At the DFT (r2SCAN) level, Ni₅In₃Ge₂ (space group #63) shows a Ni 3d partial density of states at the Fermi level per eV per Ni atom of 0.49, an In 5s partial density of states at the Fermi level per eV per In atom of 0.044, an In 5p partial density of states at the Fermi level per eV per In atom of 0.20, a Ge 4s partial density of states at the Fermi level per eV per Ge atom of 0.044 and a Ge 4p partial density of states at the Fermi level per eV per Ge atom of 0.24.

At the DFT (r2SCAN) level, BaPt₂Si₂ (space group #70) shows a Ba 5d partial density of states at the Fermi level per eV per Ba atom of 0.59, a Pt 5d partial density of states at the Fermi level per eV per Pt atom of 0.30 and a Si 3p partial density of states at the Fermi level per eV per Si atom of 0.44.